With PBEsol, we obtain for a (001) slab of NiWO<sub>4</sub> (nickel tungsten oxide) (space group P2/c) (slab thickness = 9.8 Å) an E<sub>vac</sub> − E<sub>CBM</sub> of 5.94 eV.
With MACE-MPA-0 (machine-learned potential), we obtain for FeNi<sub>2</sub>Pt<sub>2</sub> (space group R-3m) a Voigt–Reuss–Hill shear modulus of 65.34 GPa, a Hill Young's modulus E<sub>H</sub> of 178.1 GPa, a C<sub>11</sub> of 331.7 GPa, a C<sub>12</sub> of 167.9 GPa, a C<sub>13</sub> of 157.7 GPa and a C<sub>33</sub> of 316.9 GPa.